{"formula": "thermal ALD of Rh on Rh(111) using Rh(CH2CHCH2)3 and HCOOH", "case": "doses: 10 Pa for 2 s then 100 Pa for 10 s, with 5 s purges", "xc": "a mean-field microkinetic model on r2SCAN+rVV10//rev-vdW-DF2 (worse than guessing on published processes)", "remark": "this model missed its lab check; the model has no sink for the precursor's carbon, so any that stays limits growth; the slab's lower magnetic state isn't used; self-limited growth, with solid C favoured", "net Rh atom uptake per ALD cycle at 400 °C [atoms/nm²]": 1.2}